With HSE03+SOC, we obtain for Cu2CdGeSeTe3 in Cm (+1.5% biaxial strain in the (001) plane) a calculated energy band gap of 0.33 eV.
With HSE06 hybrid DFT, we obtain for TiAuZn2 in Fm-3m a formation energy per atom of -0.18 eV atom⁻¹.